1. Ge3Si (P-4m2), +4.5% shear strain between [100] and [001]: PBE (remark: without LO-TO splitting) highest-frequency Γ mode without LO–TO splitting 386 1/cm
2. HfSiC₂ (R3m, no. 160): PBEsol (remark: doubtful: the cell is unstable against strain in DFT) elastic stiffness constant C11 291.5 GPa, elastic stiffness constant C12 97.86 GPa, elastic stiffness constant C13 99.72 GPa, elastic stiffness constant C33 373.7 GPa, elastic stiffness constant C44 -15.18 GPa
3. CuIr₂S₄ (Fd-3m, no. 227), lattice parameters set to CuCo₂S₄ values: r2SCAN (remark: doubtful) D(E) averaged from about 0.4 eV below to about 0.4 eV above EF 0.409 states/eV per atom
4. titania(B), uniaxially strained by -1.5% along [010]: PBEsol maximum distance from Ti to its first-shell neighbors 2.146 angstrom, ⟨ε⊥⟩ 0.481 %
5. SrHfZn₆Ge₃ (P-6, no. 174), (0001) biaxial strain, ε = +0.8%: PBEsol average volume per atom 17.6 Å³ per atom
6. Pb₂ZrTiO₆ (PZT 50/50) (P4/mmm, no. 123), initially P4/mmm: r2SCAN calculated direct band gap 2.722 eV
7. Zr₂Ta₅C₇ (C2/m, no. 12): PBEsol D(E) averaged from about 0.4 eV below to about 0.4 eV above EF 0.295 states/eV per atom, Voigt–Reuss–Hill shear modulus 219.2 GPa, modulus of elasticity (Hill average) 533.0 GPa
8. CuPt-ordered In2PAs (R3m), -2% biaxial strain in the (0001) plane: PBEsol (remark: doubtful: the gap is so narrow that the bands may be crossed or inverted) calculated direct band gap 0.067 eV
9. 15R-zinc sulphide: PBEsol cell length a 3.785 angstrom, lattice parameter c 46.45 angstrom, calculated density 4.210 g cm⁻³, average nearest-neighbor distance 2.319 angstrom [experimental value: a = 3.82, c = 46.8 Å (15R, hexagonal axes); ZnS (wurtzite, P63mc): density 4 g/cm³ (293 to 298 K)]
10. LiCu₃ (I4/mmm, no. 139), (110) biaxial strain, ε = -0.5%: PBE cell length a 3.647 angstrom, lattice parameter c 7.309 angstrom, calculated density 6.749 g cm⁻³, average nearest-neighbor distance 2.567 angstrom, shortest Cu–X distance (X in the first shell) 2.567 angstrom, maximum distance from Cu to its first-shell neighbors 2.590 angstrom
11. ordered In₀.₈Al₀.₂N (R3m, no. 160): PBEsol average volume per atom 14.8 Å³ per atom
12. W₃VS₄Se₄ (P-6m2, no. 187): PBE+D3(BJ) magnetic moment per atom 0.06 μ_B/atom